Calculated properties

CH3CHOH on Ru(0001) in the presence of preadsorbed acac (2.5 ligands/nm²), 1.59 nm² cell, acac: acetylacetonate; r2SCAN+rVV10//rev-vdW-DF2 (remark: the same calculation in rev-vdW-DF2 missed its lab check on clean surfaces; the clean surface's cell may differ in width); change in adsorption energy from the clean surface (positive if weaker): 0.28 eV